Computed values

crystal, symmetry, theory, total magnetic moment per atom [μB per atom]
CaY2Co, "P4/mmm, No. 123", r²SCAN, 0.00
Ba2MnPuSe5, "Cmc21, No. 36", r2SCAN+rVV10, 1.00
AgPb2US5, "Cmc21, No. 36", r2SCAN+rVV10, 0.00
V3Te2Se2, "C2/m, No. 12", r²SCAN, 0.00
Tl3TcBr7, "Cm, No. 8", r2SCAN+rVV10, 0.00
K3PbNp3S8, "R-3m, No. 166", r2SCAN+rVV10, 0.67
Na2Co(CO3)2, "P-1, No. 2", r2SCAN+U, 0.00
Sc2TiCu, "P4/mmm, No. 123", r²SCAN, 0.00
double perovskite NaGdMgWO6, -, r²SCAN, 0.00
Ba6Au3Ge, "P21/m, No. 11", r²SCAN, 0.04
Ca4PdGa, "C2/c, No. 15", r²SCAN, 0.06
Y2MnAuC, "P4/mmm, No. 123", r²SCAN, 0.00
TiNb3Fe8, "R3m, No. 160", r²SCAN, 1.36
RbInVBr6, "P-31c, No. 163", r2SCAN+U+rVV10, 0.00
Sc3GaCN, P-3m1, r²SCAN, 0.04
BiCuIrO6, "Pc, No. 7", r2SCAN+U, 0.00